DFT results

## FePtF6 (space group P-31c), spins alternating (0001) planes
mBEEF results
remark: doubtful: it includes the strain energy of another functional's geometry
energy relative to the ferromagnetic start: 193.1 meV per Fe atom